First-principles data

* reactant complex of the gas-phase reaction Al(CH3)3 + Si(OH)3(Si(OH)3) → Al(Si(OH)3)(CH3)2 + Si(OH)3(CH3), singlet; second reactant: a molecular model of an oxygen vacancy, which is an Si-Si bond; surface modeled: silica: ωB97X-D3(BJ) Al-C distance (bond that the reaction breaks) 1.98 Å, Al-C Mayer bond order (bond that the reaction breaks) 0.99, Si-Si distance (bond that the reaction breaks) 2.32 Å, Si-Si Mayer bond order (bond that the reaction breaks) 0.88, Al-Si distance (bond that the reaction forms) 3.26 Å, Al-Si Mayer bond order (bond that the reaction forms) 0.03
* iridium (Ir) (Fm-3m, no. 225), Al-C pair (Al on Ir's site and interstitial C), 108-atom host supercell: r²SCAN Al-C distance (in the most stable configuration found) 3.40 Å